Computed values

r2SCAN+rVV10 predicts that MeCpH adsorbed on α-cristobalite SiO2(101) with 4.9 single silanols per nm² (coverage 0.61 per nm², intact) has a shortest nonbonded C···H distance between adsorbate C and surface H of 2.11 Å. r2SCAN+rVV10 predicts that the β-Si3N4(0001) surface bearing 6.0 OH and 6.0 NH per nm², with adsorbed CO (coverage 0.67 per nm², intact) (remark: the surface is metastable, as it has a lower form) has a shortest nonbonded C···H distance between adsorbate C and surface H of 2.59 Å and a largest change in C–O bond distance upon adsorption of -0.002 Å. r2SCAN+rVV10 predicts that CoCp2 adsorbed on amorphous InGaZnO4 with 6.9 OH per nm² (coverage 0.86 per nm², intact) (remark: the gap nearly closes, so it's sensitive to the cell and method; one small patch, and a learned potential made the glass; the surface is metastable, as it has a lower form) has a shortest nonbonded C···H distance between adsorbate C and surface H of 2.27 Å, a largest change in Co–C bond distance upon adsorption of -0.088 Å and a largest Δd(C-C) on adsorption of 0.035 Å. r2SCAN+rVV10 predicts that C2H4 on hydroxylated wz-ZnO(10-10) (3.0 terminal OH, 3.0 bridging OH, 3.0 H2O per nm²) (coverage 0.75 per nm², intact) has a shortest nonbonded C···H distance between adsorbate C and surface H of 2.56 Å, a largest Δd(C-C) on adsorption of 0.002 Å and a largest change in C–H bond distance upon adsorption of 0.002 Å. r2SCAN+rVV10 gives bis(N,N'-diisopropylacetamidinato)iron adsorbed on hydroxylated α-Al2O3(0001), with 15.3 bridging OH per nm² (coverage 0.73 per nm², intact) a shortest nonbonded C···H distance between adsorbate C and surface H of 2.39 Å and a largest change in Fe–N bond distance upon adsorption of 0.017 Å. r2SCAN+rVV10 predicts that CO2 on the fully Si–H terminated Si(111) surface (coverage 0.87 per nm², intact) has a shortest nonbonded C···H distance between adsorbate C and surface H of 2.74 Å and a largest change in C–O bond distance upon adsorption of 0.001 Å. r2SCAN+rVV10 gives aniline adsorbed on diamond(100)-(2×1), with one H on each dimer atom (coverage 0.99 per nm², intact) a shortest nonbonded C···H distance between adsorbate C and surface H of 2.73 Å. r2SCAN+rVV10 predicts that C2H6 adsorption on Si0.5Ge0.5(100), each dimer OH-terminated at Si and H-terminated at Ge, in an alternating (zigzag) arrangement along the row (coverage 0.82 per nm², intact) (remark: one random arrangement of the alloy) has a shortest nonbonded C···H distance between adsorbate C and surface H of 2.33 Å, a largest change in C–H bond distance upon adsorption of 0.005 Å and a largest Δd(C-C) on adsorption of -0.001 Å. r2SCAN+rVV10 gives CO on the hydroxylated (001) facet of anatase-phase TiO2 carrying 4.7 terminal OH groups per nm² (coverage 0.78 per nm², intact) (remark: the real surface's reconstruction is left out) a shortest nonbonded C···H distance between adsorbate C and surface H of 2.13 Å and a largest change in C–O bond distance upon adsorption of -0.003 Å. r2SCAN+rVV10 gives HfCp(NMe2)3 adsorbed on TiN(111), with a full layer of O in the places of the next N, and H on one O in three (coverage 0.62 per nm², intact) (remark: an idealized termination; at best metastable, as a reacted form is lower in r2SCAN+rVV10) a shortest nonbonded C···H distance between adsorbate C and surface H of 2.34 Å, a largest change in Hf–C bond distance upon adsorption of 0.038 Å and a largest Δd(C-C) on adsorption of 0.011 Å.